At the PBE level, In₂PdLi (Fm3̄m) shows a volume of 18.3 Å³/atom.